Simulation summary

crystal  system  theory  remark  result
V_Ga near the interface of Al<sub>2</sub>SiO<sub>5</sub> with the (0001) face of GaN  d = 6.1 Å from interface 1 into GaN, (0001) Ga-face of GaN abutting Al<sub>2</sub>SiO<sub>5</sub>, NN: 4 N  DFT-HSE06  one site in one model; this method missed its lab check  vertical level above valence band of GaN (charge -1 to -2) 2.40 eV; relaxation energy after the vertical transition (charge -1 to -2) 0.65 eV; vertical level above valence band of GaN (charge -2 to -1) 1.17 eV; relaxation energy after the vertical transition (charge -2 to -1) 0.58 eV; mass-weighted displacement ΔQ between the charge states (-1/-2) 2.1 amu^½ Å
near-interfacial oxygen vacancy in the HfO<sub>2</sub>/GaN(0001) system  2.1 Å from the N-face GaN (000-1) interface (interface 2) into the amorphous HfO<sub>2</sub>, bonded to 3 Hf  DFT-HSE06  one site in one model; this method missed its lab check  vertical level above valence band of GaN (charge +1 to 0) 3.81 eV; relaxation energy after the vertical transition (charge +1 to 0) 0.93 eV; vertical level above valence band of GaN (charge 0 to +1) 1.82 eV; relaxation energy after the vertical transition (charge 0 to +1) 1.06 eV; mass-weighted displacement ΔQ between the charge states (+1/0) 5.5 amu^½ Å